Simulation summary

Within HSEsol, MoReS9TeW3 in Cm, monoclinic (remark: doubtful: it includes the strain energy of another functional's geometry) is found to have a mixing energy relative to Mo4ReS9Te and W4ReS9Te in the Cm structure of 1.499 meV/atom.
Mo3WReS9Te in Cm was studied in HSEsol (remark: doubtful: it includes the strain energy of another functional's geometry), where its mixing energy relative to Mo4ReS9Te and W4ReS9Te in the Cm structure equals -3.291 meV/atom.